Computed values

- Be2Zr [Cmmm, no. 65]: r²SCAN atomic volume 13.7 Å³ per atom